tetragonal Sr₂CaSn₂ in P4/mbm; DFT-r2SCAN; volume: 35 Å³ per atom
rhombohedral SrAu₄Zn₂Al in R3̄m; DFT-r2SCAN; volume: 20 Å³ per atom